First-principles data

Within DFT-PBE, MgIr3 [P63/mmc] is found to have a rigidity modulus of 61 GPa and an elastic modulus of 169 GPa.
Ba2VSi2O8 [P4bm] was studied in r2SCAN+U, where its rigidity modulus equals 44 GPa and its elastic modulus equals 114 GPa.
Within DFT-r2SCAN, Ti3Tc [Fm-3m] (no spin) is found to have a rigidity modulus of 18 GPa and an elastic modulus of 52 GPa.
CuBe4Al [P63mc] was studied in DFT-r2SCAN, where its rigidity modulus equals 122 GPa and its elastic modulus equals 279 GPa.
Cs3Mg2HgBi3 [Pmmn] was studied in r2SCAN+rVV10, where its rigidity modulus equals 9 GPa and its elastic modulus equals 24 GPa.
VCr2ReB4 [Imm2] was studied in DFT-PBE, where its rigidity modulus equals 213 GPa and its elastic modulus equals 521 GPa.
ErIr4B4 [P2/c] was studied in DFT-PBE, where its rigidity modulus equals 59 GPa and its elastic modulus equals 164 GPa.
Within DFT-r2SCAN, TiCrB2 [Amm2] is found to have a rigidity modulus of 224.4 GPa and an elastic modulus of 524 GPa.